Rb2HfS3 (space group No. 63) by r2SCAN+rVV10 => net spin moment 0.0 μB/atom